Compound	System	Theory	Proportion of W 5d character in the vertically ionised molecular orbital [%]	RMS radius of the orbital vacated by vertical ionization [angstrom]
gaseous WMe	name: methyltungsten	ωB97M-V//ωB97X-D3(BJ)	93	1.4